Computed values

HSE06 predicts that Cu4LaBa3 in P4/mmm, no. 123 (fixed Ba3LaAu4 cell) has an electronic density of states near the Fermi level (within about 0.2 eV) of 0.770 states/eV per atom.

vdW-DF2 gives CdSr2GeN in P21/m, no. 11 an electronic density of states near the Fermi level (within about 0.2 eV) of 0.475 states/eV per atom.

HSE06 gives Pd2Sn3 in P-3m1 (on the lattice of Pd2In3) an electronic density of states near the Fermi level (within about 0.2 eV) of 0.365 states/eV per atom.

optPBE-vdW predicts that BeHgGe2As4 in I-42m has an electronic density of states near the Fermi level (within about 0.2 eV) of 0.100 states/eV per atom.